Calculated properties

HSEsol predicts that Al1 As1 Cd1 Ge3 S1 Si3 [R3m] has a calculated minimum direct energy gap of 1.22 eV, a calculated density of 4.16 g/cc and a decomposition energy ΔEd (compound minus competing phases) of 38 meV per atom.
DFT (PBEsol) gives Os4 Si3 [Pnma] a heat of formation of -0.28 eV/atom.
DFT (r2SCAN) predicts that Mo4 N8 Zn2 Zr1 [P2/c] has a heat of formation of -0.75 eV/atom.
DFT (r2SCAN) gives Al5 Cu1 Hf1 Ti1 [Pmm2] a V/N of 15.6 Å^3/atom.
DFT (r2SCAN) gives the (221) surface plane of Al2 Pd1 Rh1 [Fm-3m] a surface energy per unit area of 1.62 J m⁻².
DFT (r2SCAN) gives Cu1 Ge2 Ta5 [I4/mcm] a rigidity modulus of 109 GPa and a Young modulus of 278 GPa.
hybrid DFT (HSE06) predicts that As8 Cs8 K1 Y1 Zr3 [C2] has a calculated band-gap energy of 1.41 eV.
hybrid DFT (HSE06) gives As2 Co1 Fe2 P4 [P-1] a calculated minimum direct energy gap of 1.59 eV.